Compound & Theory & Remark & Result \\
\hline
Si$_3$N$_4$ (10$\bar{1}$0) (P6$_3$/m) covered by Cu$_3$VSe$_4$ (110) (P$\bar{4}$3m) & r2SCAN+rVV10 with HSE06 band edges & - & E$_v$(Cu$_3$VSe$_4$) - E$_v$(Si$_3$N$_4$) 1.30 eV; E$_c$(Cu$_3$VSe$_4$) - E$_c$(Si$_3$N$_4$) -2.80 eV \\
Ga$_{0.5625}$In$_{0.4375}$As/Al$_{0.5}$Ga$_{0.5}$As$_{0.625}$Sb$_{0.375}$ heterojunction grown on GaAs(001) & HSE06 with spin–orbit coupling & - & E$_c$(Al0.5Ga0.5As0.625Sb0.375) - E$_c$(Ga0.5625In0.4375As) 0.642 eV; E$_v$(Ga0.5625In0.4375As) - E$_v$(Al0.5Ga0.5As0.625Sb0.375) -0.151 eV; theoretical energy gap of Ga0.5625In0.4375As 0.784 eV; theoretical energy gap of Al$_{0.5}$Ga$_{0.5}$As$_{0.625}$Sb$_{0.375}$ 1.28 eV \\
ML WS$_2$ on a Cr (100) electrode & r2SCAN+rVV10 with HSE06 band edges & the sheet didn't stay whole; this method failed a lab check: a barrier's change between two contacts, against spectra & Schottky barrier Φ$_n$ 0.922 eV; Schottky barrier Φ$_p$ 1.14 eV \\
Nb (110) (Im$\bar{3}$m)/CaO (100) (Fm$\bar{3}$m) interface, coincidence cell 2 & r2SCAN+rVV10 with HSE06 band edges & this method failed a lab check: a barrier's change between two metals on one substrate & Schottky barrier Φ$_n$ 1.24 eV; Schottky barrier Φ$_p$ 4.08 eV \\
PtSe$_2$ (0001) (P$\bar{3}$m1)/RbPrSe$_2$ (0001) (R$\bar{3}$m) junction & r2SCAN+rVV10 & - & shortest interfacial contact distance 3.26 Å; interface dipole barrier 2.76 eV \\
I4/mmm In(110) on Fm-3m SrO(100), fit 2 & r2SCAN+rVV10 & - & shortest interfacial contact distance 2.46 Å; interface dipole barrier 2.27 eV \\
Pt (100) (Fm$\bar{3}$m)/LaSF (001) (P4/nmm) junction & r2SCAN+rVV10 & this method failed a lab check: work of separation & work per unit area to separate the interface into two free surfaces 2.31 J m⁻² \\
ML MoSe$_2$ on a Td-WTe$_2$ electrode & r2SCAN+rVV10 with HSE06 band edges & this method failed a lab check: a barrier's change between two contacts, against spectra & Schottky barrier Φ$_n$ 0.855 eV; Schottky barrier Φ$_p$ 0.950 eV \\
Ca$_2$Al$_2$O$_5$ (010) (Ima2)/GeO$_2$ (100) (P4$_2$/mnm) junction & r2SCAN+rVV10 & - & work per unit area to separate the interface into two free surfaces 1.89 J m⁻²; shortest interfacial contact distance 1.78 Å; interface dipole barrier -0.802 eV \\
RbBr (100) (Fm$\bar{3}$m) covered by SrTe (100) (Fm$\bar{3}$m) & r2SCAN+rVV10 with HSE06 band edges & - & E$_v$(SrTe) - E$_v$(RbBr) 3.06 eV; E$_c$(SrTe) - E$_c$(RbBr) -0.107 eV \\
BaBr$_2$ (001) (Pnma)/CuGaS$_2$ (101) (I$\bar{4}$2d) junction & r2SCAN+rVV10 & - & work per unit area to separate the interface into two free surfaces 0.361 J m⁻²; shortest interfacial contact distance 2.50 Å; interface dipole barrier -1.03 eV \\
SnSe (100) (Pnma)/BaCu$_2$Se$_2$ (001) (Pnma) junction & r2SCAN+rVV10 & - & work per unit area to separate the interface into two free surfaces 0.627 J m⁻²; shortest interfacial contact distance 2.45 Å; interface dipole barrier -1.38 eV \\